DFT (r2SCAN) run on orthorhombic LaCmS3 (space group Pnma) finished: d_NN(Cm–S) = 2.80 angstrom, minimum La–S interatomic distance = 2.87 angstrom
DFT (r2SCAN) run on tetragonal NbNi12Sb3 (space group P4/mmm) finished: minimum Nb–Ni interatomic distance = 2.55 angstrom, minimum Ni–Ni interatomic distance = 2.55 angstrom, minimum Ni–Sb interatomic distance = 2.60 angstrom
DFT (r2SCAN) run on tetragonal Zr2TiAgO (space group P4/mmm) finished: minimum Ti–O interatomic distance = 2.02 angstrom, minimum Zr–O interatomic distance = 2.26 angstrom, minimum Zr–Ag interatomic distance = 3.03 angstrom
DFT (r2SCAN) run on monoclinic Sr2RhCu6Zn (space group C2/m) finished: minimum Cu–Cu interatomic distance = 2.41 angstrom, minimum Cu–Zn interatomic distance = 2.44 angstrom, minimum Rh–Cu interatomic distance = 2.51 angstrom, minimum Sr–Cu interatomic distance = 3.08 angstrom
DFT (r2SCAN) run on hexagonal CeNi5 (space group P6/mmm) finished: minimum Ni–Ni interatomic distance = 2.42 angstrom, minimum Ce–Ni interatomic distance = 2.80 angstrom
DFT (r2SCAN) run on tetragonal Fe14GaSi (space group P4/mmm) finished: minimum Fe–Fe interatomic distance = 2.47 angstrom, minimum Fe–Ga interatomic distance = 2.48 angstrom, minimum Fe–Si interatomic distance = 2.48 angstrom
r2SCAN+U run on orthorhombic Co4(SeO3)3Cl2 (space group Pnma) finished: minimum Se–O interatomic distance = 1.67 angstrom, minimum Co–O interatomic distance = 2.03 angstrom, minimum Co–Cl interatomic distance = 2.38 angstrom
DFT (r2SCAN) run on orthorhombic Ti12AlSn3 (space group Pmmm) finished: minimum Ti–Ti interatomic distance = 2.47 angstrom, minimum Ti–Al interatomic distance = 2.85 angstrom, minimum Ti–Sn interatomic distance = 2.91 angstrom
DFT (r2SCAN) run on monoclinic Mg2Ag5Au5 (space group C2/m) finished: minimum Ag–Au interatomic distance = 2.83 angstrom, minimum Mg–Au interatomic distance = 2.83 angstrom, minimum Ag–Ag interatomic distance = 2.87 angstrom
DFT (r2SCAN) run on Nb14RhSn (space group Cmmm) finished: minimum Nb–Nb interatomic distance = 2.79 angstrom, minimum Nb–Rh interatomic distance = 2.80 angstrom, minimum Nb–Sn interatomic distance = 2.87 angstrom
r2SCAN+rVV10 run on orthorhombic S (space group P212121) finished: minimum S–S interatomic distance = 2.02 angstrom
DFT (r2SCAN) run on cubic CaAcZnGa (space group F-43m) finished: minimum Ac–Zn interatomic distance = 3.30 angstrom, minimum Ca–Ga interatomic distance = 3.30 angstrom, minimum Ca–Zn interatomic distance = 3.30 angstrom
DFT (r2SCAN) run on orthorhombic ScCu6Al6 (space group Immm) finished: minimum Cu–Cu interatomic distance = 2.48 angstrom, minimum Cu–Al interatomic distance = 2.50 angstrom, minimum Sc–Al interatomic distance = 2.90 angstrom
r2SCAN+rVV10 run on trigonal Cs3NaCu2Cl6 (space group P-3m1) finished: minimum Cu–Cl interatomic distance = 2.20 angstrom, minimum Na–Cl interatomic distance = 2.75 angstrom, minimum Cs–Cu interatomic distance = 3.33 angstrom, minimum Cs–Cl interatomic distance = 3.38 angstrom
DFT (r2SCAN) run on TaNiRhZn (space group F-43m) finished: minimum Ni–Zn interatomic distance = 2.62 angstrom, minimum Ta–Ni interatomic distance = 2.62 angstrom, minimum Ta–Rh interatomic distance = 2.62 angstrom
DFT (r2SCAN) run on orthorhombic LiAgZnF4 (space group Imma) finished: minimum Li–F interatomic distance = 1.98 angstrom, minimum Zn–F interatomic distance = 2.01 angstrom, minimum Ag–F interatomic distance = 2.23 angstrom